DFT results

Calculations on a neutral In vacancy in chalcopyrite AgInSe2 [I-42d] (32-atom cell, from the pure elements) with PET-OMAD-S+D3(BJ) (machine-learned potential) yield a defect formation energy of 3.15 eV.